Simulation summary

r²SCAN+rVV10 run on B2 CdSe finished: mass per unit volume = 7.35 g cm⁻³, energy relative to the most stable decomposition products = 588 meV/atom, crystal binding energy relative to isolated atoms = 2.15 eV per atom, density of states at the Fermi energy = 0.74 per eV per atom; vs measured: CdSe (P63mc): cohesive energy = 2.46 eV per atom (Born-Haber cycle); CdSe (hexagonal, P63mc): density = 5684 kg/m³, or 5.684 g/cm³ (single crystal, 298 K)
hybrid DFT (HSE06) run on Al2Mg2Se3S2 (space group P-3m1) finished: theoretical minimum direct energy gap = 2.40 eV